DFT results

Compound & Space group & Functional & Remark & ΔEf [eV per atom] \\
\hline
Br2 Cl3 Cs2 F1 & P3m1, no. 156 & r²SCAN+D4 & doubtful: it includes the strain energy of another functional's geometry & -1.44 \\